| crystal | system | functional | remark | molecular adsorption energy (negative if bound) [eV] |
|---|---|---|---|---|
| bare Cu(111) | isopropoxodimethylaluminium adsorbed on a full inhibitor layer of acetylacetone (enol) (bound by Hacac → C5H7O2* + ½ H2; 2.7 per nm²), less one molecule per cell,, 1.48 nm² cell | optB88-vdW//r²SCAN+rVV10 | not checked against measurements | -1.83 |
| bare C54-TiSi2(001) slab | tricarbonyl(trimethylenemethane)ruthenium adsorbed on a full inhibitor layer of butanethiol (bound by BuSH → C4H9S* + H*; 5.1 per nm²), supercell area of 1.57 nm² | rev-vdW-DF2//r²SCAN+rVV10 | not checked against measurements; the slab has a lower form | -0.33 |
| amorphous Si3N4 with 4.3 NH2 and 4.3 NH per nm² | bis(cyclopentadienyl)dimethylhafnium adsorbed, 1.16 nm² cell | ωB97M-V//r²SCAN+rVV10 | not checked against measurements; one patch of a glass that a learned potential made; the slab has a lower form | -0.98 |
| amorphous Al2O3 with 7.2 OH per nm² | Mo(CO)6 adsorbed on a full inhibitor layer of aniline (bound by aniline + OH* → C6H6N* + H2O; 4.5 per nm²), less one molecule per cell,, 1.11 nm² cell | HSE06-D3(BJ)//r²SCAN+rVV10 | not checked against measurements; one patch of a glass that a learned potential made; the slab has a lower form | -0.57 |